First-principles data

Task: estimate the DFT-PBEsol result for RuPt in R-3m, No. 166.
Answer: D_calc 17.35 g/cm^3, average nearest-neighbor distance ⟨dNN⟩ 2.712 Å, lattice constant a 2.720 Å, lattice parameter c 13.27 Å and Pt-site bond length averaged over the 12 nearest neighbours 2.716 Å

Experimentally, KTaO3 (Pm-3m) has a density of 7.022 g/cm³ (cubic perovskite, calculated from crystal structure) and a = 3.989 Å (perovskite, cubic or pseudocubic cell).
Q: What does DFT-PBEsol give for KTaO3 in Pm-3m, No. 221?
A: The D_calc is 7.033 g/cm^3, the average nearest-neighbor distance ⟨dNN⟩ is 2.158 Å, the lattice constant a is 3.985 Å and the K-site bond length averaged over the 6 nearest neighbours is 2.818 Å.

Task: estimate the DFT-PBEsol result for Sn3Se2Te in Immm, No. 71.
Answer: D_calc 6.361 g/cm^3, average nearest-neighbor distance ⟨dNN⟩ 2.987 Å, lattice constant a 4.286 Å, unit-cell edge length b 6.086 Å, lattice parameter c 12.85 Å and Sn-site bond length averaged over the 6 nearest neighbours 3.035 Å

Q: What does DFT-PBE give for ZnSiSe3 in R3c?
A: The D_calc is 5.226 g/cm^3, the average nearest-neighbor distance ⟨dNN⟩ is 2.450 Å, the lattice constant a is 6.466 Å, the lattice parameter c is 17.40 Å and the Se-site bond length averaged over the 4 nearest neighbours is 2.593 Å.

Task: estimate the DFT-PBE result for AgInW2O8 in I-4, No. 82.
Answer: D_calc 7.744 g/cm^3, average nearest-neighbor distance ⟨dNN⟩ 1.917 Å, lattice constant a 5.209 Å, lattice parameter c 11.35 Å and W-site bond length averaged over the 4 nearest neighbours 1.817 Å

Task: estimate the DFT-r2SCAN result for PdIn in P-6m2, No. 187.
Answer: D_calc 10.04 g/cm^3, average nearest-neighbor distance ⟨dNN⟩ 2.786 Å, lattice constant a 3.174 Å, lattice parameter c 4.197 Å and Pd-site bond length averaged over the 12 nearest neighbours 2.980 Å

Task: estimate the DFT-PBEsol result for NbV2MoS6 in R3, No. 146.
Answer: D_calc 5.013 g/cm^3, average nearest-neighbor distance ⟨dNN⟩ 2.344 Å, lattice constant a 5.634 Å, lattice parameter c 17.46 Å and S-site bond length averaged over the 4 nearest neighbours 2.387 Å

Q: What does DFT-PBEsol give for Co3PtSi4 in R3?
A: The D_calc is 8.763 g/cm^3, the average nearest-neighbor distance ⟨dNN⟩ is 2.342 Å, the lattice constant a is 6.350 Å, the lattice parameter c is 7.883 Å and the Pt-site bond length averaged over the 13 nearest neighbours is 2.611 Å.

Task: estimate the DFT-PBE result for PbSiGe2 in F-43m, No. 216.
Answer: D_calc 5.790 g/cm^3, average nearest-neighbor distance ⟨dNN⟩ 2.538 Å and lattice constant a 12.04 Å

Task: estimate the DFT-r2SCAN result for ThRu2Pb2 in I4/mmm, No. 139.
Answer: D_calc 12.30 g/cm^3, average nearest-neighbor distance ⟨dNN⟩ 2.815 Å, lattice constant a 4.607 Å, lattice parameter c 10.80 Å and Pb-site bond length averaged over the 5 nearest neighbours 2.676 Å

Task: estimate the DFT-PBEsol result for Mg14VGa in Amm2.
Answer: D_calc 2.262 g/cm^3, average nearest-neighbor distance ⟨dNN⟩ 3.035 Å, lattice constant a 10.10 Å, unit-cell edge length b 6.178 Å, lattice parameter c 10.85 Å and V-site bond length averaged over the 12 nearest neighbours 3.057 Å

Task: estimate the DFT-r2SCAN result for ordered CdS0.5Se0.5 in Cm, No. 8.
Answer: D_calc 5.135 g/cm^3, average nearest-neighbor distance ⟨dNN⟩ 2.585 Å, lattice constant a 15.69 Å, unit-cell edge length b 4.255 Å, lattice parameter c 10.12 Å and conventional unit cell angle β 105.3 degrees

Task: estimate the DFT-PBE result for Pb2SeTe in R-3m.
Answer: D_calc 7.946 g/cm^3, average nearest-neighbor distance ⟨dNN⟩ 3.157 Å, lattice constant a 4.510 Å, lattice parameter c 22.11 Å and Pb-site bond length averaged over the 6 nearest neighbours 3.191 Å

Task: estimate the DFT-r2SCAN result for cubic LaTiO3 (+2.4% biaxial strain parallel to (001)).
Answer: D_calc 6.206 g/cm^3, average nearest-neighbor distance ⟨dNN⟩ 2.138 Å, min. La–1NN distance 2.793 Å, maximum distance from La to its first-shell neighbors 2.850 Å and strain component in the direction normal to (001) -1.743 %

Experiment gives Sr3V2O7 (I4/mmm) a = 3.839, c = 20.25 Å (tetragonal, polycrystal, powder X-ray diffraction).
Q: What does DFT-PBE give for Ruddlesden–Popper Sr3V2O7 in I4/mmm?
A: The D_calc is 5.211 g/cm^3, the average nearest-neighbor distance ⟨dNN⟩ is 2.103 Å, the lattice constant a is 3.866 Å, the lattice parameter c is 20.32 Å and the V-site bond length averaged over the 6 nearest neighbours is 1.940 Å.

Q: What does DFT-PBE give for Al3Sb2As in I-4m2, No. 119?
A: The D_calc is 3.959 g/cm^3, the average nearest-neighbor distance ⟨dNN⟩ is 2.607 Å, the lattice constant a is 4.300 Å, the lattice parameter c is 18.12 Å and the As-site bond length averaged over the 4 nearest neighbours is 2.543 Å.

Task: estimate the DFT-PBE result for YBiO2Te in I4mm, No. 107.
Answer: D_calc 7.553 g/cm^3, average nearest-neighbor distance ⟨dNN⟩ 2.517 Å, lattice constant a 3.979 Å, lattice parameter c 12.70 Å and Y-site bond length averaged over the 4 nearest neighbours 2.267 Å

Task: estimate the DFT-PBEsol result for Rb2PdBr4 in P4/mmm, No. 123.
Answer: D_calc 3.898 g/cm^3, average nearest-neighbor distance ⟨dNN⟩ 2.737 Å, lattice constant a 7.488 Å, lattice parameter c 4.536 Å and Rb-site bond length averaged over the 8 nearest neighbours 3.492 Å

Task: estimate the DFT-PBEsol result for RbGa3C5 in Amm2, No. 38.
Answer: D_calc 2.905 g/cm^3, average nearest-neighbor distance ⟨dNN⟩ 1.790 Å, lattice constant a 5.968 Å, unit-cell edge length b 4.871 Å, lattice parameter c 13.95 Å and Ga-site bond length averaged over the 3 nearest neighbours 2.313 Å

Q: What does DFT-PBE give for Cd3SSe2 in Cc, No. 9?
A: The D_calc is 5.112 g/cm^3, the average nearest-neighbor distance ⟨dNN⟩ is 2.612 Å, the lattice constant a is 7.486 Å, the unit-cell edge length b is 12.97 Å, the lattice parameter c is 7.482 Å and the conventional unit cell angle β is 109.4 degrees.

Task: estimate the DFT-PBE result for Fe7Co4Pd3 in P4/mmm, No. 123.
Answer: D_calc 8.927 g/cm^3, average nearest-neighbor distance ⟨dNN⟩ 2.534 Å, lattice constant a 2.778 Å, lattice parameter c 22.79 Å and Pd-site bond length averaged over the 12 nearest neighbours 2.719 Å

Experiment gives RbO4Cl (Pnma) a density of 3.01 g/cm³.
Q: What does DFT-PBEsol give for RbO4Cl in Cmcm, No. 63?
A: The D_calc is 2.590 g/cm^3, the average nearest-neighbor distance ⟨dNN⟩ is 1.700 Å, the lattice constant a is 7.996 Å, the unit-cell edge length b is 7.257 Å, the lattice parameter c is 8.172 Å and the Rb-site bond length averaged over the 8 nearest neighbours is 2.970 Å.

When CaZn2As2 (P-3m1) is measured, the density is 5.06 g/cm³ (CaAl2Si2 type, X-ray density, X-ray diffraction) and a = 4.162, c = 7.01 Å (CaAl2Si2 type, X-ray diffraction).
Task: estimate the DFT-r2SCAN result for CaZn2As2 in P-3m1, No. 164.
Answer: D_calc 5.102 g/cm^3, average nearest-neighbor distance ⟨dNN⟩ 2.614 Å, lattice constant a 4.151 Å, lattice parameter c 6.996 Å and Zn-site bond length averaged over the 4 nearest neighbours 2.536 Å

Q: What does DFT-PBE give for ordered Ga0.5Al0.5As in Pmc21, No. 26?
A: The D_calc is 4.304 g/cm^3 and the average nearest-neighbor distance ⟨dNN⟩ is 2.483 Å.